First-principles data

Formula  Space group  System  Functional  Result
Mo6NbTa5  #71  (100) in-plane biaxial strain of -4.5%  DFT (r2SCAN)  first-shell Mo bond distance (max.) 2.846 angstrom; (100) out-of-plane strain 4.941 %
RhCo5Mo2  #38  (010) in-plane biaxial strain of +1%  DFT (PBEsol)  first-shell Mo bond distance (max.) 2.660 angstrom; (010) out-of-plane strain -0.715 %
MoAs2  #12  (010) in-plane biaxial strain of +2%  DFT (r2SCAN)  first-shell Mo bond distance (max.) 3.286 angstrom; (010) out-of-plane strain -1.212 %
MoN  #62  uniaxially strained by -2.4% along [001]  DFT (r2SCAN)  first-shell Mo bond distance (max.) 2.205 angstrom; mean transverse strain ε_trans 0.578 %